Calculated properties

Hf2Ag2ZnF14 (C2/m), external pressure of 7.5 GPa / DFT-r2SCAN / mean atomic volume 12 Å³/atom
Nb6CoRh (Pm-3) / PBEsol+SOC / electronic density of states near the Fermi level (within about 0.2 eV) 0.851 states/eV per atom
InCu5 (P-3m1) / DFT-PBEsol / mean atomic volume 13 Å³/atom
GaAl2Sb3 (P3m1) / HSE12 / calculated bandgap 1.5 eV
Sn2GeC (I-42d) / SevenNet-0 (machine-learned potential) / bulk modulus 77 GPa
Cs2Mg2KTlTe4 (Cm) / DFT-HSE06 / calculated minimum direct band gap 2.546 eV / hole effective mass (harmonic mean over directions) 0.742 m_e
C18H8N4Te2 (C2/m) / rVV10 / mean atomic volume 11 Å³/atom
rock-salt TiN (Fm-3m) / DFT-PBEsol / unit-cell edge length a 4.206 Å / ρ_calc 5.522 g/cm³ / ⟨d_NN⟩ 2.103 Å; vs lab value: a = 4.234 Å (rock salt (B1), powder, X-ray diffraction), density 5.43 g/cm³ (theoretical (fully dense) value)